DFT results

Q: What does HSE06-D3//r²SCAN+rVV10 give for CF2 on am-HfO2 with a surface OH concentration of 6.7×10¹⁴ cm⁻² (coverage 0.84 per nm², reacted: CHF2 (with H from the surface, on Hf and O)) (remark: not checked against measurements; one small patch, and a learned potential made the glass; other products may be lower)?
A: The ΔE_ads, reactive, from the gas phase (exothermic < 0) is -3.02 eV.

Task: estimate the HSE06 result for amorphous gallium zinc oxide (Ga:Zn = 1:1 in atomic ratio) with interstitial hydrogen (N = 6 sites, environment 1 Ga + 1 Zn, mean) (remark: a learned potential made the glass; probably too shallow; leaves out levels buried in the valence band).
Answer: E_KS − E_CBM for the occupied H level, q = -1 -2.40 eV